Computed values

pristine β-Ga₂O₃(010), surface O atom (bonded to Ga, and to Mo of the adsorbate; 1.0 Å above the adsorbate-free surface's top heavy atom) beside reacted MoF6 (split into F4Mo (on Ga and O) and 2 × F (on Ga)), coverage 0.73 per nm² | HSE06 ΔSCF on r2SCAN+rVV10 geometries (remark: its lab check passed, but had no case like this; the surface is metastable, as it has a lower form; other products may be lower; less sure, as electrons probably drifted into a level that the hole pulls down) | O 1s core-level binding energy (CLBE, from the surface's pre-adsorption vacuum level, aligned to one measured peak): 538.42 eV | XPS chemical shift of O 1s from the substrate component: 2.13 eV
chlorine-passivated Si₀.₅Ge₀.₅(100)-2×1 surface (one Cl on each dimer atom), O atom (in Cl2MoO2; bonded to Mo, and to Si of the surface) of reacted MoO2Cl2 (turned into Cl3MoO2 (with Cl from the slab, on Si)), coverage 0.82 per nm² | PBEsol ΔSCF on r2SCAN+rVV10 geometries (remark: its lab check passed, but had no case like this; one random arrangement of the alloy; other products may be lower; less sure, as electrons probably drifted into a level that the hole pulls down) | O 1s core-level binding energy (CLBE, from the surface's pre-adsorption vacuum level, aligned to one measured peak): 536.73 eV
HfO₂(-111) (monoclinic, hydroxylated, 2.3 terminal OH nm⁻² + 2.3 bridging OH nm⁻²), surface O atom (bonded to 2 Hf, and to S of the adsorbate; accepting an H bond from O; 0.5 Å below the adsorbate-free surface's top heavy atom) beside reacted SF4 (split into F3S (on O) and F (on Hf)), coverage 0.76 per nm² | HSE06 ΔSCF on r2SCAN+rVV10 geometries (remark: its lab check passed, but had no case like this; other products may be lower) | O 1s core-level binding energy (CLBE, from the surface's pre-adsorption vacuum level, aligned to one measured peak): 536.24 eV | XPS chemical shift of O 1s from the substrate component: 1.04 eV
hydrogen-passivated Si(110) surface with one H per outermost Si atom, O atom (bonded to 2 Si of the surface) of reacted N2O (split into N2 (with no bond to the surface) and O (on Si)), coverage 0.80 per nm² | PBEsol ΔSCF on r2SCAN+rVV10 geometries (remark: other products may be lower) | O 1s core-level binding energy (CLBE, from the surface's pre-adsorption vacuum level, aligned to one measured peak): 536.00 eV
silanol-terminated SiO₂ (α-cristobalite, (101) face) with 4.9 single ≡Si–OH sites per nm², surface O atom (bonded to Si, and to W of the adsorbate; 0.3 Å below the adsorbate-free surface's top heavy atom) beside the adsorbed product of the step O-WCl4* + AlHMe2 → O-WHCl3* + AlMe2Cl (earlier: WCl5 binds at O-H and loses Cl as HCl), coverage 0.61 per nm² | r2SCAN ΔSCF on r2SCAN+rVV10 geometries (remark: its lab check passed, but had no case like this; the product may have lower forms) | O 1s core-level binding energy (CLBE, from the surface's pre-adsorption vacuum level, aligned to one measured peak): 537.82 eV | XPS chemical shift of O 1s from the substrate component: -0.15 eV | ΔBE_initial(O 1s) vs. substrate peak: 0.91 eV | ΔBE_final(O 1s) vs. substrate peak: -1.06 eV
non-crystalline Si₃N₄ functionalized with NH₂ at 4.3 groups/nm² and NH at 4.3 groups/nm², O atom (in a molecule with no bond to the surface; bonded to H and C; donating an H bond to O) of intact adsorbed hexafluoroacetylacetone (enol), coverage 0.86 per nm² | HSE06 ΔSCF on r2SCAN+rVV10 geometries (remark: its lab check passed, but had no case like this; one small patch, and a learned potential made the glass; the surface is metastable, as it has a lower form; at best metastable, as a reacted form is lower; less sure, as electrons probably drifted into a level that the hole pulls down; a charge-transfer final state, so the main line may lie higher) | O 1s core-level binding energy (CLBE, from the surface's pre-adsorption vacuum level, aligned to one measured peak): 538.41 eV
amorphous Ta₂O₅ with 4.7 OH groups/nm², surface O atom (bonded to H and Ta, and to Hf of the adsorbate; level with the adsorbate-free surface's top heavy atom) beside the adsorbed product of the step O-H* + O-Hf(NMe2)3* → (O)2Hf(NMe2)2* + HNMe2 (earlier: Hf(NMe2)4 binds at O-H and loses NMe2 as HNMe2), coverage 0.79 per nm² | PBEsol ΔSCF on r2SCAN+rVV10 geometries (remark: its lab check passed, but had no case like this; one small patch, and a learned potential made the glass; the surface is metastable, as it has a lower form; the product may have lower forms) | O 1s core-level binding energy (CLBE, from the surface's pre-adsorption vacuum level, aligned to one measured peak): 537.25 eV | XPS chemical shift of O 1s from the substrate component: 1.90 eV
bare MgO(100) surface, surface O atom (bonded to 4 Mg, and to C of the adsorbate; 0.5 Å above the adsorbate-free surface's top heavy atom) beside intact adsorbed hexafluoroacetylacetone (enol), coverage 0.71 per nm² | r2SCAN ΔSCF on r2SCAN+rVV10 geometries (remark: its lab check passed, but had no case like this; at best metastable, as a reacted form is lower; a bond of the surface opens) | O 1s core-level binding energy (CLBE, from the surface's pre-adsorption vacuum level, aligned to one measured peak): 536.15 eV | XPS chemical shift of O 1s from the substrate component: 2.28 eV | ΔBE_initial(O 1s) vs. substrate peak: 2.27 eV | ΔBE_final(O 1s) vs. substrate peak: 0.01 eV
bare Ni(111), O atom (in C6H5CoO; bonded to C, and to Ni of the surface) of the adsorbed product of the step CoCp(CO)2 → Co(C5H5)(CO)* + CO*, coverage 1.20 per nm² | RPBE ΔSCF on r2SCAN+rVV10 geometries (remark: its lab check passed, but had no case like this; the product may have lower forms) | EB(O 1s) (EF = 0, calibrated to one experimental line): 530.84 eV
(0001)-oriented α-Al₂O₃ with its surface hydroxylated to 15.3 bridging OH per nm², O atom (in CH3AlClO3; bonded to C and O; accepting an H bond from O) of the adsorbed product of the step O-AlMeCl* + O3 → O-AlCl(OOOMe)* (earlier: AlMe2Cl monomer binds at O-H and loses Me as CH4), coverage 0.73 per nm² | HSE06 ΔSCF on r2SCAN+rVV10 geometries (remark: its lab check passed, but had no case like this; the product may have lower forms; less sure, as electrons probably drifted into a level that the hole pulls down) | O 1s core-level binding energy (CLBE, from the surface's pre-adsorption vacuum level, aligned to one measured peak): 537.58 eV | XPS chemical shift of O 1s from the substrate component: 3.42 eV
Ru(0001) with a quarter monolayer of atomic oxygen adsorbed at hcp hollows in a (2×2) arrangement, surface O atom (bonded to 3 Ru, and to Hf of the adsorbate; 0.3 Å above the adsorbate-free surface's top heavy atom) beside reacted Hf(MeCp)2Me(OMe) (split into C13H17HfO (on O) and CH3 (on Ru)), coverage 0.57 per nm² | RPBE ΔSCF on r2SCAN+rVV10 geometries (remark: its lab check passed, but had no case like this; other products may be lower) | EB(O 1s) (EF = 0, calibrated to one experimental line): 530.53 eV
OH/H-terminated Ge(100)-(2×1) (one of each per dimer, all OH on the same side of the dimer row), surface O atom (bonded to H and Ge, and to Zn of the adsorbate; 0.1 Å below the adsorbate-free surface's top heavy atom) beside the adsorbed product of the step O-H* + ZnEt2 → O-ZnEt* + C2H6, coverage 0.78 per nm² | PBEsol ΔSCF on r2SCAN+rVV10 geometries (remark: its lab check passed, but had no case like this; the product may have lower forms) | O 1s core-level binding energy (CLBE, from the surface's pre-adsorption vacuum level, aligned to one measured peak): 536.56 eV